Computed values

bare (100) face of TiN, reaction [C4H7O2]* + MoCl5 → Cl* + [C4H7O2]MoCl4* at a full inhibitor layer of butanoic acid (bound by nPrCOOH → C4H7O2* + ½ H2; 5.6 per nm²), 1.78 nm² supercell, gas pressure 10 Pa by transition-state theory on optB88-vdW//r2SCAN+rVV10 (remark: not checked against measurements; each molecule is taken to wait as the bound ion; from a constrained structure, not a true saddle; with estimated vibrations) -> log10 of the reactive uptake coefficient at 400 °C -22.5